Crystal & Space group & Theory & Result \\
\hline
monoclinic FeCo$_6$ & C2/m, monoclinic & r2SCAN & nearest-neighbour Co–Co distance 2.42 Å; NN Fe–Co separation 2.42 Å \\
Mg13Pt2 & P-1 & r2SCAN & mean Bader basin volume V$_{Bader}$ of Mg 15.0 Å^3; mean Bader basin volume V$_{Bader}$ of Pt 61.3 Å^3 \\
Y5SiTe4 & I4/m & r2SCAN+rVV10 & color coordinate L* 61; a* -2; CIELAB yellow-blue coordinate b* 1; C* (CIELAB color) 3 \\
monoclinic BaPd$_2$SnSb & P2$_1$/m, monoclinic & r2SCAN & N(E$_F$) 0.51 per eV per atom \\